[transition-state theory with Eckart tunneling on ωB97M-V//ωB97X-D3(BJ)] MoCl4 + SiH4 → Mo(SiH3)Cl3 + HCl (silylation, gas phase) (remark: not checked against measurements): log10 of the reaction probability per collision (100 °C, high-pressure limit) = -22.8, log10 of the reaction probability per collision (200 °C, high-pressure limit) = -18.6, log10 of the reaction probability per collision (300 °C, high-pressure limit) = -15.9, log10 of the reaction probability per collision (400 °C, high-pressure limit) = -13.9
[DFT-r2SCAN] amorphous In-Zn oxide (In:Zn = 1:3), O atom (bonded to 1 In and 3 Zn; 2.13 Å from the defect) at interstitial H (charge -1; as a hydroxyl; nearest metals Zn at 2.4 Å, In at 2.5 Å, Zn at 2.6 Å, In at 2.6 Å and Zn at 2.8 Å) (remark: such values missed their lab check; a learned potential made the glass; metals trap two of the electrons, and in HSE06 such forms are almost never as stable as charge +1; includes a lasting rearrangement of the glass): quadrupole coupling C_Q of ¹⁷O = -2.04 MHz, field-gradient asymmetry η = 0.14